DFT results

Within PBEsol on HSE06 geometries, V_N–V_Ga in α-gallium nitride (charge -1, spin 1/2, about C1 symmetry, nucleus: Ga with 4 N at 1.92 to 1.96 Å, 1.92 Å from the atom with the most spin, the lower in isotropic coupling's size of 2 such) (remark: the isotropic part lacks core polarization) is found to have an isotropic ⁶⁹Ga hyperfine coupling a of -77.1 MHz and an axial ⁶⁹Ga hyperfine coupling b (A∥ = a + 2b) of 1.29 MHz.